First-principles data

According to r2SCAN+rVV10, Be3Sb2P4 [P2_1/m, monoclinic] has a volume of 19 Å³ per atom.
At the r2SCAN level, FeCoAu2 [P4/mmm, tetragonal] shows a volume of 15 Å³ per atom.
According to r2SCAN+rVV10, CdBr2Cl3 [P-1, triclinic] (spin-unpolarized) has a volume of 28 Å³ per atom.
At the r2SCAN+rVV10 level, BiRuF7 [C2/m] shows a volume of 13 Å³ per atom.
According to r2SCAN, Ag3PdGaO4 [P-3m1, trigonal] has a volume of 13 Å³ per atom.
According to r2SCAN+rVV10, Te2S3 [P2_1, monoclinic] has a volume of 30 Å³ per atom.
According to r2SCAN+rVV10, Sc2Au3P4 [P-1, triclinic] has a volume of 20 Å³ per atom.
At the r2SCAN level, V3CP [Pnma] shows a volume of 11 Å³ per atom.